Calculated properties

With r²SCAN, we obtain for GaCr$_{5}$Se$_{8}$ in F$\bar{4}$3m a vibrational free energy F$_{vib}$ at T = 50 K of 32 meV/atom, a vibrational free energy F$_{vib}$ at T = 100 K of 29 meV/atom, a vibrational free energy F$_{vib}$ at T = 200 K of 11 meV/atom, a vibrational free energy F$_{vib}$ at T = 298 K of -17 meV/atom, a vibrational free energy F$_{vib}$ at T = 600 K of -148 meV/atom and a vibrational free energy F$_{vib}$ at T = 1000 K of -379 meV/atom.
Calculations on BaSrTe$_{2}$ in R$\bar{3}$m with r²SCAN+rVV10 yield a √⟨u²⟩ per Cartesian component for Ba at 0 K of 0.041 Å, a √⟨u²⟩ per Cartesian component for Sr at 0 K of 0.046 Å and a √⟨u²⟩ per Cartesian component for Te at 0 K of 0.042 Å.
Calculations on holes in Zn$_{2}$TeSe in P3m1 with r²SCAN + spin-orbit coupling (remark: The undoped crystal's own electrons and holes change the coefficient by 10 μV/K or more up to 10¹⁸ per cm³ at 900 K, and the second set's often at heavier doping and lower temperature too. Those values hang on the gap, and on giving electrons and holes the same relaxation time. r2SCAN usually makes a gap too narrow. HSE06 gives these bands a gap of 1.21 eV) yield a maximum power factor divided by relaxation time at room temperature of 3.5 ×10¹⁰ W/(m K² s), a maximum power factor divided by relaxation time at 600 K of 9.9 ×10¹⁰ W/(m K² s) and a maximum power factor divided by relaxation time at 900 K of 18 ×10¹⁰ W/(m K² s).
With r²SCAN, we obtain for stillwellite-type BaBPO$_{5}$ (at T = 300 K) a phonon thermal conductivity along the a axis of 1.6 W/(m K), a LTC along the b-axis of 1.6 W/(m K) and a κ$_{lat}$ (c axis) of 4.7 W/(m K).
With r²SCAN+U, we obtain for SrMn2(PO4)2 in R-3 (at 300 K) a lattice contribution to the thermal conductivity along a within one grain of size 100 nm of 1.5 W/(m K), a b-axis lattice thermal conductivity of a single 100 nm grain of 1.5 W/(m K) and a c-axis lattice thermal conductivity of a single 100 nm grain of 1.2 W/(m K).
Calculations on Nb2BN in Cmcm with r²SCAN yield a vibrational free energy F$_{vib}$ at T = 50 K of 71 meV/atom, a vibrational free energy F$_{vib}$ at T = 100 K of 70 meV/atom, a vibrational free energy F$_{vib}$ at T = 200 K of 63 meV/atom, a vibrational free energy F$_{vib}$ at T = 298 K of 49 meV/atom, a vibrational free energy F$_{vib}$ at T = 600 K of -29 meV/atom and a vibrational free energy F$_{vib}$ at T = 1000 K of -188 meV/atom.
Calculations on C$_{4}$H$_{14}$O$_{6}$P$_{2}$Sn in P2$_{1}$/c with r²SCAN+rVV10 yield a mean on-site force constant Φ$_{ii}$ of Sn of 326 N/m, a mean on-site force constant Φ$_{ii}$ of H of 216 N/m, a mean on-site force constant Φ$_{ii}$ of C of 769 N/m, a mean on-site force constant Φ$_{ii}$ of P of 980 N/m and a mean on-site force constant Φ$_{ii}$ of O of 369 N/m.
Calculations on holes in sulvanite-type Cu$_{3}$VTe$_{4}$ with HSE06 + spin-orbit coupling yield a maximum power factor divided by relaxation time at room temperature of 5.9 ×10¹⁰ W/(m K² s), a maximum power factor divided by relaxation time at 600 K of 20 ×10¹⁰ W/(m K² s) and a maximum power factor divided by relaxation time at 900 K of 36 ×10¹⁰ W/(m K² s).